First-principles data

Calculations on monoclinic AgCu$_5$Sn$_2$ (Pm) (ε$_{biax}$ = +3% in the (100) plane) with PBEsol yield a density of states within about 0.4 eV of the Fermi level of 0.265 states/eV per atom, an energy relative to the unstrained cell of 11.01 meV/atom and a mean in-plane stress, positive in tension of 4.265 GPa.
Calculations on monoclinic ordered Hf$_{0.25}$Zr$_{0.5}$Ti$_{0.25}$Si$_2$ (Cm) with LDA yield a density of states within about 0.4 eV of the Fermi level of 0.268 states/eV per atom.
Calculations on hexagonal TiWO$_2$ (P$\bar{6}$) with LDA yield a density of states within about 0.4 eV of the Fermi level of 0.681 states/eV per atom.
Calculations on hexagonal TiCo$_6$Ge$_4$Si$_2$ (P$\bar{6}$m2) with TPSS yield a density of states within about 0.4 eV of the Fermi level of 0.676 states/eV per atom.
With PBEsol, we obtain for orthorhombic Pt$_5$Al$_3$ (Pbam) (under biaxial strain of +2.4% in the (001) plane, other dimensions fixed) a density of states within about 0.4 eV of the Fermi level of 0.281 states/eV per atom, an energy relative to the unstrained cell of 22.65 meV/atom and a mean in-plane stress, positive in tension of 9.896 GPa.
With PBE, we obtain for trigonal TiTaAl$_2$ (P3m1) a density of states within about 0.4 eV of the Fermi level of 0.838 states/eV per atom.
Calculations on RuNiCo (P3m1) (on the lattice of RuIrCo) with PBEsol (remark: doubtful) yield a density of states within about 0.4 eV of the Fermi level of 1.451 states/eV per atom and a largest spin moment on one atom of 1.803 μB.
With r2SCAN, we obtain for ZrTi2MoSi8 (C222) a density of states within about 0.4 eV of the Fermi level of 0.324 states/eV per atom.
With PBEsol, we obtain for orthorhombic RuCo$_3$Si$_8$ (Cmmm) a density of states within about 0.4 eV of the Fermi level of 0.418 states/eV per atom.
With PBE+D3(BJ), we obtain for trigonal ordered MoVS$_{2.5}$Se$_{1.5}$ (P3m1) (+0.8% uniaxial deformation along [1$\bar{1}$00]) a density of states within about 0.4 eV of the Fermi level of 0.272 states/eV per atom, a spin polarisation near the Fermi level of -18.58 %, a largest spin moment on one atom of 0.778 μB, an energy relative to the unstrained cell of 0.594 meV/atom and a uniaxial stress, positive in tension of 1.392 GPa.
With PBEsol, we obtain for orthorhombic W$_2$MoS$_6$O$_3$ (Cmmm) (at 2 GPa) a density of states within about 0.4 eV of the Fermi level of 0.302 states/eV per atom.
With PBEsol, we obtain for Sn3Si4C3Ge4 (R3m) a density of states within about 0.4 eV of the Fermi level of 0.276 states/eV per atom.